Co3Ag2Cu2 (space group I4mm) by EAM (force field) → lowest ω_opt(Γ) (< 0 if imaginary) 60.85 cm^-1